Task: estimate the r2SCAN+rVV10 result for SF₄ on trimethylsilylated α-cristobalite SiO₂(101) (2.4 OSiMe3 and 2.4 OH per nm²) (coverage 0.61 per nm², reacted: split into CH3SF3 (with CH3 from the surface, unbound) and F (on Si), 1 S-F bond opened) (remark: not checked against measurements; one of several forms of this termination; other products may be lower).
Answer: reaction energy for chemisorption from the gas, with reaction at the surface (negative = exothermic) -2.50 eV

Q: What does RPBE-D3//r2SCAN+rVV10 give for SiH3(NMe2) adsorbed on Si(100)-(2×1), with one F on each dimer atom (coverage 0.85 per nm², reacted: split into SiC2H8NF (with F from the surface, unbound) and H (on Si), 1 Si-H bond opened) (remark: not checked against measurements; other products may be lower)?
A: The reaction energy for chemisorption from the gas, with reaction at the surface (negative = exothermic) is -1.01 eV.

Q: What does HSE06-D3//r2SCAN+rVV10 give for ClF₃ on the rutile SnO₂ (110) surface, bare (coverage 0.78 per nm², reacted: split into FCl (on O) and 2 × F (on Sn), 2 Cl-F bonds opened) (remark: not checked against measurements; depends on the slab's thickness; other products may be lower)?
A: The reaction energy for chemisorption from the gas, with reaction at the surface (negative = exothermic) is -4.23 eV.

Task: estimate the HSE06-D3//r2SCAN+rVV10 result for MeNH2 adsorbed on hydroxylated anatase TiO2(001), with 4.7 terminal OH per nm² (coverage 0.78 per nm², reacted: CH6N (with H from the surface, unbound)) (remark: not checked against measurements; the real surface's reconstruction is left out; other products may be lower).
Answer: reaction energy for chemisorption from the gas, with reaction at the surface (negative = exothermic) -1.15 eV

Q: What does HSE06-D3//r2SCAN+rVV10 give for Si(OEt)4 adsorbed on bare amorphous InGaZnO4 (coverage 0.86 per nm², reacted: split into SiC6H15O3 (on O and Zn) and C2H5O (on Zn), 1 Si-O bond opened) (remark: not checked against measurements; one small patch, and a learned potential made the glass; other products may be lower)?
A: The reaction energy for chemisorption from the gas, with reaction at the surface (negative = exothermic) is -3.16 eV.

Task: estimate the rev-vdW-DF2 result for PH3 adsorbed on W(110), with half a layer of O in threefold hollows (2×1) (coverage 0.88 per nm², reacted: split into PH2 (on W) and H (on W), 1 P-H bond opened) (remark: not checked against measurements; other products may be lower).
Answer: reaction energy for chemisorption from the gas, with reaction at the surface (negative = exothermic) -1.74 eV

Task: estimate the RPBE-D3//r2SCAN+rVV10 result for CO₂ on non-crystalline Si₃N₄ with surface densities of 4.3 NH₂ and 4.3 NH per nm² (coverage 0.86 per nm², reacted: CH2NO2 (with NH2 from the surface, on Si)) (remark: not checked against measurements; one small patch, and a learned potential made the glass; the surface is metastable, as it has a lower form; other products may be lower).
Answer: reaction energy for chemisorption from the gas, with reaction at the surface (negative = exothermic) -0.43 eV

Q: What does r2SCAN+rVV10 give for NF₃ on amorphous Al₂O₃ with fluorine at 7.2 per nm² (coverage 0.90 per nm², reacted: split into NO (with O from the surface, unbound) and 3 × F (on Al), 3 F-N bonds opened) (remark: not checked against measurements; one small patch, and a learned potential made the glass; the surface is metastable, as it has a lower form; other products may be lower)?
A: The reaction energy for chemisorption from the gas, with reaction at the surface (negative = exothermic) is -4.83 eV.

Q: What does r2SCAN+rVV10 give for O₃ on the bare (001) surface of TiSi₂ in the C54 structure (coverage 0.64 per nm², reacted: split into 3 × O (on Si and Ti), 2 O-O bonds opened) (remark: not checked against measurements; may include a relaxation of the slab itself; the thin slab distorts; the surface is metastable, as it has a lower form)?
A: The reaction energy for chemisorption from the gas, with reaction at the surface (negative = exothermic) is -14.66 eV.

Task: estimate the ωB97M-V//r2SCAN+rVV10 result for N₂O on unpassivated InP(110) (coverage 0.68 per nm², reacted: split into N2 (unbound) and O (on P), 1 N-O bond opened) (remark: the same calculation in r2SCAN+rVV10 missed its lab check; other products may be lower).
Answer: reaction energy for chemisorption from the gas, with reaction at the surface (negative = exothermic) -2.68 eV

Task: estimate the rev-vdW-DF2 result for AlMe3 adsorbed on bare Ni(111) (coverage 1.20 per nm², reacted: split into AlCH3 (on Ni) and 2 × CH3 (on Ni), 2 Al-C bonds opened) (remark: the same calculation in r2SCAN+rVV10 missed its lab check; counts from the monomer, though the vapour can be largely dimers; other products may be lower).
Answer: reaction energy for chemisorption from the gas, with reaction at the surface (negative = exothermic) -2.24 eV

Task: estimate the r2SCAN+rVV10 result for HfCl₄ on fluorinated wurtzite ZnO(101̄0), surface F density 11.9 × 10¹⁴ cm⁻² (coverage 0.75 per nm², reacted: split into HfCl3 (on F, O and Zn) and Cl (on Zn), 1 Hf-Cl bond opened) (remark: not checked against measurements; the surface is metastable, as it has a lower form; other products may be lower).
Answer: reaction energy for chemisorption from the gas, with reaction at the surface (negative = exothermic) -3.17 eV

Task: estimate the vdW-DF2 result for W(CO)6 adsorbed on Ir(111), with a quarter layer of O in fcc hollows (2×2) (coverage 0.98 per nm², reacted: split into WC4O4 (on Ir and O) and 2 × CO (on Ir), 2 W-C bonds opened) (remark: not checked against measurements; other products may be lower).
Answer: reaction energy for chemisorption from the gas, with reaction at the surface (negative = exothermic) -2.28 eV

Q: What does ωB97M-V//r2SCAN+rVV10 give for XeF2 adsorbed on bare Si0.5Ge0.5(100), with buckled dimers (p(2×2)) (coverage 0.82 per nm², reacted: split into Xe (unbound) and 2 × F (on Si), 2 Xe-F bonds opened) (remark: the same calculation in r2SCAN+rVV10 missed its lab check; one random arrangement of the alloy)?
A: The reaction energy for chemisorption from the gas, with reaction at the surface (negative = exothermic) is -8.52 eV.

Q: What does rev-vdW-DF2 give for O₂ on bare CoSi₂(111) terminated by a Si-Co-Si trilayer (coverage 0.91 per nm², reacted: split into 2 × O (on Si), 1 O-O bond opened) (remark: not checked against measurements; other products may be lower)?
A: The reaction energy for chemisorption from the gas, with reaction at the surface (negative = exothermic) is -5.81 eV.

Q: What does HSE06-D3//r2SCAN+rVV10 give for adsorbed XeF₂ on a hydroxylated monoclinic HfO₂(1̄11) slab with 2.3 terminal OH, 2.3 bridging OH and 2.3 H₂O per square nanometre (coverage 0.76 per nm², reacted: split into Xe (unbound) and 2 × F (on Hf), 2 Xe-F bonds opened) (remark: not checked against measurements; other products may be lower)?
A: The reaction energy for chemisorption from the gas, with reaction at the surface (negative = exothermic) is -2.74 eV.

Task: estimate the r2SCAN+rVV10 result for WCl₆/m-ZrO₂(1̄11) (clean surface) (coverage 0.75 per nm², reacted: split into WCl5 (on O and Zr) and Cl (on Zr), 1 W-Cl bond opened) (remark: not checked against measurements; other products may be lower).
Answer: reaction energy for chemisorption from the gas, with reaction at the surface (negative = exothermic) -3.48 eV

Q: What does HSE06-D3//r2SCAN+rVV10 give for SiH₄ on unpassivated AlN(101̄0) (coverage 1.08 per nm², reacted: split into SiH3 (on N) and H (on Al), 1 Si-H bond opened) (remark: not checked against measurements; other products may be lower)?
A: The reaction energy for chemisorption from the gas, with reaction at the surface (negative = exothermic) is -2.76 eV.

Q: What does RPBE-D3//r2SCAN+rVV10 give for atomic H adsorbed on Ge(100)-(2×1), with one H on each dimer atom (coverage 0.78 per nm², reacted: H2 (with H from the surface, unbound)) (remark: not checked against measurements; other products may be lower)?
A: The reaction energy for chemisorption from the gas, with reaction at the surface (negative = exothermic) is -1.66 eV.

Q: What does r2SCAN+rVV10 give for NH3 adsorbed on zinc-blende ZnS(110), with one H2S for each top Zn, a third of them split into SH and H (coverage 0.82 per nm², reacted: NH4 (with H from the surface, unbound)) (remark: not checked against measurements; the surface is metastable, as it has a lower form; other products may be lower)?
A: The reaction energy for chemisorption from the gas, with reaction at the surface (negative = exothermic) is -0.97 eV.

Q: What does rev-vdW-DF2 give for SiH₄ on O-precovered Ru(0001) (quarter monolayer, hcp hollows, 2×2 periodicity) (coverage 0.99 per nm², reacted: split into SiH2 (on Ru) and 2 × H (on Ru), 2 Si-H bonds opened) (remark: not checked against measurements)?
A: The reaction energy for chemisorption from the gas, with reaction at the surface (negative = exothermic) is -2.27 eV.

Q: What does rev-vdW-DF2 give for GaMe3 adsorbed on bare TiN(111), ending in Ti (coverage 1.08 per nm², reacted: split into GaCH3 (on Ti) and 2 × CH3 (on Ti), 2 Ga-C bonds opened) (remark: the same calculation in r2SCAN+rVV10 missed its lab check; other products may be lower)?
A: The reaction energy for chemisorption from the gas, with reaction at the surface (negative = exothermic) is -5.14 eV.

Task: estimate the ωB97M-V//r2SCAN+rVV10 result for ZnEt2 adsorbed on fluorinated β-Ga2O3(010), with 2.9 terminal F and 8.7 bridging F per nm² (coverage 0.73 per nm², reacted: split into ZnC2H5 (on F) and C2H5 (on Ga), 1 Zn-C bond opened) (remark: not checked against measurements; the surface is metastable, as it has a lower form; other products may be lower).
Answer: reaction energy for chemisorption from the gas, with reaction at the surface (negative = exothermic) -2.67 eV

Task: estimate the rev-vdW-DF2 result for Ru(EtCp)2 adsorbed on bare Ta(110) (coverage 0.81 per nm², reacted: split into RuC14H17 (on Ta) and H (on Ta), 3 Ru-C and 1 C-H bonds opened) (remark: the same calculation in r2SCAN+rVV10 missed its lab check; other products may be lower).
Answer: reaction energy for chemisorption from the gas, with reaction at the surface (negative = exothermic) -3.80 eV